Simulation summary

Q: What does hybrid DFT (HSE06) give for KAlSe2 in I-42d (at 2 GPa)?
A: The calculated E$_{g}$ is 3.80 eV.

Q: What does DFT (LDA) give for C$_{5}$H$_{4}$F$_{2}$OS$_{2}$ in C2/c, monoclinic?
A: The calculated E$_{g}$ is 3.28 eV.

Q: What does hybrid DFT (HSE06) give for SnGeSi8 in Imm2 (-1% uniaxial strain along [001])?
A: The calculated E$_{g}$ is 0.78 eV.

Task: estimate the DFT (r2SCAN) result for HfNi$_{2}$Ru$_{4}$Zn in Amm2, orthorhombic.
Answer: calculated E$_{g}$ 0.00 eV